DFT results

The reaction Mo(NtBu)2(NMe2)* + H2 → MoH(NtBu)(NHtBu)(NMe2)* on methylated amorphous SiO2 (a model of SiOCH), with 2.8 Si-CH3 and 1.4 OH per nm², carrying the product of O-H* + Mo(NtBu)2(NMe2)2 → O-Mo(NtBu)2(NMe2)* + HNMe2 (1.45 nm² surface unit cell, gas-phase pressure of 10 Pa) was studied in transition-state theory on r2SCAN+rVV10 (remark: not checked against measurements; one patch of a glass that a learned potential made; the reference surface relaxed to a lower form; the slab may have a lower form; with estimated vibrations), where its log10(ν / s⁻¹) of the reaction out of the adsorbed state at 250 °C equals 10.5 and its log10 of the rate constant from the adsorbed state in s⁻¹ at 250 °C equals -3.3.